DFT results

Calculations on the (010) surface of ZrPdSn in Pnma (6.8 Å film) with PBEsol yield a surface energy of 1.65 J/m².

Calculations on trigonal Mg7In2 in P-31m with PBEsol yield a bulk modulus of 41 GPa.

With HSE06, we obtain for a neutral Al vacancy (next to 1 N) in Al3N2As in P63mc (48-atom cell) a DOS near EF (about ±0.4 eV) of 0.053 states/eV per atom.

Calculations on the (010) surface of Ca3Ga4Al2 in C2/m (6.6 Å film) with PBEsol yield a DOS near EF (about ±0.2 eV) of 0.592 states/eV per atom.